Computed values

| Crystal | Space group | Theory | Energy per atom referenced to the CsCl-type structure [meV per atom] |
|---|---|---|---|
| CsCl | P6_3/mmc | PBE+D3 | 84.34 |